Computed values

We ran r2SCAN on YbLa (space group Pm$\bar{3}$m) and found that its net spin moment is 0.0 μ_B/atom. We ran r²SCAN+rVV10 on In$_{4}$Na$_{3}$Te$_{8}$ (space group P422) and found that its net spin moment is 0.0 μ_B/atom. When KN$_{3}$ (space group R$\bar{3}$m) is calculated with PBE, the net spin moment is 0.0 μ_B/atom. When ZnBe2I4Br2 (space group P-4n2) is calculated with r²SCAN+rVV10, the net spin moment is 0.0 μ_B/atom. We ran HSE06 on Ruddlesden-Popper PbBa$_{2}$O$_{4}$ (space group I4/mmm) and found that its net spin moment is 0.0 μ_B/atom. When PbIn$_{3}$ (space group Pm$\bar{3}$m) is calculated with r2SCAN, the net spin moment is 0.0 μ_B/atom. We ran r2SCAN on MgRh2As (space group Fm-3m) and found that its net spin moment is 0.2 μ_B/atom. When AgCdN$_{3}$O$_{6}$ (space group C2) is calculated with r2SCAN, the net spin moment is 0.0 μ_B/atom. We ran r2SCAN on PbSb2O6-type SrSb$_{2}$O$_{6}$ and found that its net spin moment is 0.0 μ_B/atom. We ran r²SCAN+D4 on Si$_{2}$OI$_{2}$ (space group C2/m) and found that its net spin moment is 0.0 μ_B/atom. When LuAgCdSe3 (space group Imm2) is calculated with r²SCAN+rVV10, the net spin moment is 0.0 μ_B/atom. We ran PBEsol on InCa$_{2}$N (space group Cmcm) and found that its net spin moment is 0.0 μ_B/atom. We ran r²SCAN+rVV10 on CdAuSeCl (space group C2/m) and found that its net spin moment is 0.0 μ_B/atom. We ran optB86b-vdW on AlGeSe (space group R$\bar{3}$m) and found that its net spin moment is 0.0 μ_B/atom. We ran r2SCAN on Cd$_{3}$AgLa$_{4}$ (space group Im$\bar{3}$m) and found that its net spin moment is 0.2 μ_B/atom. When AuBi$_{2}$PrO$_{4}$ (space group P4/mmm) is calculated with r2SCAN (remark: 4f moments left out), the net spin moment is 0.0 μ_B/atom. When BaCsSb (space group P$\bar{6}$m2) is calculated with r²SCAN+rVV10, the net spin moment is 0.0 μ_B/atom. When WHgBa$_{2}$O$_{6}$ (space group Fm$\bar{3}$m) is calculated with HSE06, the net spin moment is 0.0 μ_B/atom. We ran r2SCAN on ZrWRe (space group Imma) and found that its net spin moment is 0.0 μ_B/atom. We ran r2SCAN on Al$_{2}$IrLi (space group Fm$\bar{3}$m) and found that its net spin moment is 0.0 μ_B/atom. We ran PBEsol on Sn$_{2}$La (space group Cmmm) and found that its net spin moment is 0.0 μ_B/atom. When CaHSI (space group Ima2) is calculated with r²SCAN+rVV10, the net spin moment is 0.0 μ_B/atom. We ran r2SCAN on Ti7Fe16AlSi8 (space group Fm-3m) and found that its net spin moment is 0.0 μ_B/atom. We ran r2SCAN on Al$_{3}$Pt$_{2}$MgLi$_{2}$ (space group P$\bar{4}$m2) and found that its net spin moment is 0.0 μ_B/atom. We ran r²SCAN+D4 on AcOBr (space group P4/nmm) and found that its net spin moment is 0.0 μ_B/atom. When Ti2TaN3 (space group Immm) is calculated with r2SCAN, the net spin moment is 0.0 μ_B/atom. We ran r2SCAN on ScYTeSe (space group R3m) and found that its net spin moment is 0.0 μ_B/atom. We ran r2SCAN on half-Heusler BiNiLu and found that its net spin moment is 0.0 μ_B/atom. When AuLi$_{2}$P (space group F$\bar{4}$3m) is calculated with r2SCAN, the net spin moment is 0.0 μ_B/atom. When NaSn2As2 (space group R-3m) is calculated with r²SCAN+rVV10, the net spin moment is 0.0 μ_B/atom. When In$_{2}$Ca$_{3}$N$_{4}$ (space group C2/c) is calculated with r2SCAN, the net spin moment is 0.0 μ_B/atom. When SbSeBr (space group Pnma) is calculated with r²SCAN+rVV10, the net spin moment is 0.0 μ_B/atom.